Simulation summary

Crystal, System, Theory, Remark, Result
clean (001)-oriented monoclinic HfO2 surface, "Cl atom (bonded to 2 Hf of the surface) of reacted TaCl5 (split into Cl4Ta (on Hf and O) and Cl (on Hf)), surface concentration Γ = 0.95 nm⁻²", r²SCAN on r²SCAN+rVV10 geometries, "the surface is metastable, as it has a lower form; other products may be lower", "atoms-in-molecules (AIM) charge on Cl in the ground state -0.70 e; Cl Bader charge (core-hole state, incl. hole charge) 0.01 e; Bader electrons gained by the adsorbate upon core-hole creation (overestimates the charge transfer) 0.19"
5-layer stack of H-MoTe2 in AbA BcB AbA CaC AbA stacking, "stacking listed bottom to top, anions in uppercase", optB86b-vdW, not checked against measurements, energy of the valence band top measured from the vacuum level above -4.940 eV; E_CBM − E_vac (top side) -4.121 eV
elementary step CH3CH2CH3* + * → CH3CH2CH2* + H* on Mo5Si3(110) with Si termination, -, rev-vdW-DF2, -, "breaking C-H bond distance at the TS 1.50 Å; abs(ν_imag) at the TS, rigid slab 933 1/cm; q_ads(TS), net Bader charge -0.29 e; zero-point vibrational energy correction to the forward reaction barrier -0.16 eV"
amorphous GaZnO_x (Ga/Zn = 1/1), "O atom (bonded to 1 Ga and 3 Zn; to 1 Ga and 2 Zn without the defect; 3.77 Å from the defect) at an O vacancy (charge +2; the missing O was bonded to 2 Ga and 1 Zn; nearest metals Ga at 3.0 Å, Zn at 3.0 Å, Ga at 3.0 Å, Ga at 3.0 Å and Ga at 3.7 Å)", r2SCAN, such values missed their lab check; a learned potential made the glass; includes a lasting rearrangement of the glass, ¹⁷O QCC (C_Q) -3.56 MHz; quadrupolar asymmetry parameter η_Q 0.32
clean rutile SnO2(110) slab, "ordered monolayer of the carboxylic acid C7H6O2 (R-COOH → RCOO* + H*, R = phenyl, H* on a surface anion)", optB88-vdW on rev-vdW-DF2 geometries, "not checked against measurements; sensitive to the slab's thickness; a small difference, which magnifies errors", differential reaction energy per molecule from 2.33 to 3.11 molecules/nm² (negative = favorable) -2.4 eV; differential reaction energy per molecule from 3.11 to 4.66 molecules/nm² (negative = favorable) -2.0 eV
an NbOI2-type monolayer of NbOCl2, "at +4% strain along the halogen-bridged axis with the other axis held, relaxed from a polar start", LDA, the same calculation in r2SCAN+rVV10 missed its lab check, polar displacement of the metal atoms along the metal–oxygen chains 0.051 Å
"1.56 at.% Mn-substituted Si (Fd-3m, impurity density 7.7×10²⁰ cm⁻³)", "regular array of uncharged dopant atoms, r2SCAN-optimized cell of the undoped host, site point group -43m, spin-orbit effects omitted", LAK on r²SCAN geometries, not checked against measurements; the valence band edge is ill-defined, "calculated mean energy of the lowest majority-spin impurity band in the gap above the valence band edge 0.30 eV; calculated lowest majority-spin in-gap impurity band, lower edge relative to the valence band maximum 0.16 eV; calculated lowest majority-spin in-gap IB top above the VBM 0.81 eV; electron occupancy of the lowest spin-up (majority) impurity band in the gap 88 %; manganese share of the lowest majority-spin impurity-derived band in the band gap 34 %; projection onto Mn's neighbours of the lowest-lying spin-majority in-gap impurity band 28 %"
β-Si3N4(0001) with 6.0 NH2 and 6.0 NH per nm², "band of the Si-N stretch of NH2 bonded to Si (mixed with the motion of the slab's own bonds; the lower in wavenumber of 2 such; one mode per cell) at the reacting site before the step N-H* + N-Hf(NH2)3* → (N)2Hf(NH2)2* + NH3 (earlier: HfCl4 binds at N-H and loses Cl as HCl, then NH3 replaces the grafted group's Cl with NH2, releasing HCl (three times)), 1.5 nm² cell", r²SCAN+rVV10, such values missed their lab check in r2SCAN+rVV10, ω_harm 808 1/cm; harmonic wavenumber with deuterium substituted for hydrogen 766 1/cm
(001)-oriented ferroelectric KNbO3 film (P4mm) sandwiched between short-circuited VN(001) electrodes, "16 cation planes thick, ending in NbO2 below and KO above, rock-salt VN strained to fit the film, started as one domain, polarized toward the top interface, polarity named as it started", r²SCAN+rVV10, "not checked against measurements; the film split into two opposed domains, so its polarization and field are only means; carriers spilled into the film in r2SCAN+rVV10, so barriers and fields reflect a pinned band edge, not the interface; rough, as the potential in the film isn't linear", electric field in the film perpendicular to the interfaces (positive in the polarisation direction) -1.2 MV/cm
amorphous InZnO_x (In/Zn = 1/2), "Zn atom (bonded to 4 O; 3.51 Å from the defect) at an O vacancy with one H 2.4 Å away (charge -1; as H on metal; the missing O was bonded to 2 In and 2 Zn; the metals nearest to the vacant site are In at 1.8 Å, Zn at 2.2 Å, In at 2.4 Å, Zn at 2.4 Å and Zn at 3.5 Å)", LAK on r²SCAN geometries, "such values missed their lab check; a learned potential made the glass; it may ionize in a larger cell; metals trap two of the electrons, and in HSE06 such forms are almost never as stable as charge +1", ⁶⁷Zn C_Q -15.8 MHz
GaAs, "Si_As-V_As associate, charge -1, spin 1/2, about C1 symmetry, nucleus: Ga with 3 As at 2.48 to 2.49 Å, with the most spin", DD-PBE0 on HSE06 geometries, this charge is never the stable one, net spin within the atom's Voronoi cell 0.369 electrons
isolated Ti adatom at the B-type step (triangular microfacet) on Co(0001), -, transition-state theory on RPBE, "the same calculation in r2SCAN+rVV10 missed its lab check on barriers; the search for paths was incomplete; only a scale, as the barrier is under 3 kT", Γ_hop per path on the terrace at 400 °C 1.7e+11 s⁻¹